First-principles data

crystal; system; method; remark; result
amorphous gallium-zinc oxide (5:1 Ga:Zn); "Ga atom (bonded to 5 O; 3.44 Å from the defect) at interstitial H (charge +1; as a hydroxyl; nearest metals Ga at 2.5 Å, Ga at 2.6 Å, Ga at 3.1 Å, Ga at 3.4 Å and Ga at 3.5 Å)"; HSE06 on r²SCAN geometries; "such values missed their lab check; a learned potential made the glass"; ⁷¹Ga quadrupole coupling constant (C_Q) 7.2 MHz
amorphous phase of In-Ga-Zn-O with 2:3:1 cation stoichiometry; "Ga atom (bonded to 4 O; 3.54 Å from the defect) at an O vacancy holding one H (charge -1; as H on metal; the missing O was bonded to 1 In and 2 Ga; nearest metals Ga at 1.7 Å, In at 1.8 Å, Ga at 2.1 Å, Ga at 3.0 Å and Ga at 3.5 Å)"; LAK on r²SCAN geometries; "such values missed their lab check; a learned potential made the glass; the structure isn't a minimum in HSE06; metals trap two of the electrons, and in HSE06 such forms are almost never as stable as charge +1; includes a lasting rearrangement of the glass"; ⁷¹Ga quadrupole coupling constant (C_Q) -14.0 MHz
amorphous indium-gallium oxide (1:5 In:Ga); Ga atom (bonded to 4 O at 1.82 to 1.87 Å) (the 2nd highest in coupling of 3 such), defect-free quenched configuration #4; r²SCAN with semicore states; "such values missed their lab check; a learned potential made the glass"; ⁷¹Ga quadrupole coupling constant (C_Q) 18.0 MHz
amorphous Ga2O3; "Ga atom (bonded to 4 O; to 5 O without the defect; 3.98 Å from the defect) at an O vacancy (charge +2; the missing O was bonded to 3 Ga; nearest metals Ga at 2.4 Å, Ga at 2.5 Å, Ga at 2.7 Å, Ga at 3.1 Å and Ga at 3.7 Å)"; r2SCAN; "such values missed their lab check; a learned potential made the glass; includes a lasting rearrangement of the glass"; "⁷¹Ga quadrupole coupling constant (C_Q) 30.4 MHz; asymmetry parameter η of the electric field gradient tensor 0.26"